According to r²SCAN+rVV10, rhombohedral Sn2SeI2 (R-3m, No. 166) has a calculated Kane energy of the transition across the least direct gap of 0.61 eV and a calculated height of the onset of absorption above the band gap of 0.66 eV.

According to r²SCAN+rVV10, hexagonal NaSnAs (P63mc, No. 186) has a calculated Kane energy of the transition across the least direct gap of 2.45 eV and a calculated height of the onset of absorption above the band gap of 1.00 eV.